{"compound": "SnGeTi2O8", "space_group": "Pmmm", "system": "+0.8% uniaxial strain along [001]", "method": "DFT-PBE", "remark": "doubtful: it includes the strain energy of another functional's geometry", "E(ε) − E(0) [meV atom⁻¹]": -2.343}